First-principles data

Formula & Symmetry & System & Theory & Remark & Result & experiment \\
\hline
ε-W2C & - & (11-20) facet, 10.4-Å-thick slab & r²SCAN & - & vacuum work function 3.81 eV & W2C (phase not stated): work function 4.58 eV (Richardson value, A = 190 A/cm2K2, thermionic emission) \\
Zr2Ni4ZnAl & P-3m1 & (10-10) facet, 3.5-Å-thick slab & HSE & - & calculated energy gap 0.00 eV & - \\
KScSe2 & R3m & (11-20) facet, 17.7-Å-thick slab & mBEEF & doubtful: it includes the strain energy of another functional's geometry & surface energy per unit area 0.49 J m⁻² & - \\
SnSi15 & P3m1 & neutral Si monovacancy (site 8 of 15), supercell of 64 atoms & GFN1-xTB (tight binding) & - & electronic density of states near the Fermi level (within about 0.4 eV) 0.161 states/eV per atom & - \\
Be2Nb3 & P4/mbm & Mo atom occupying a Nb lattice site (12-fold site), 1 of 18 replaced & HSE & - & electronic density of states near the Fermi level (within about 0.4 eV) 0.704 states/eV per atom & - \\
Ba3SnO & Imma & neutral Ba monovacancy (12-fold site), 30-atom supercell, referenced to the pure elements & DFT-LDA & doubtful: it includes the strain energy of another functional's geometry & formation energy 2.11 eV & - \\
Zr3Ti3SiAs2 & P-62m & (10-10) facet, 12.0-Å-thick slab & GGA-PBEsol & - & electronic density of states near the Fermi level (within about 0.2 eV) 0.885 states/eV per atom & - \\
Ba2Cu3BiO6 & P4/mmm & (101) facet, 11.0-Å-thick slab & DFT-LDA & doubtful: it includes the strain energy of another functional's geometry & surface energy per unit area 0.86 J m⁻² & - \\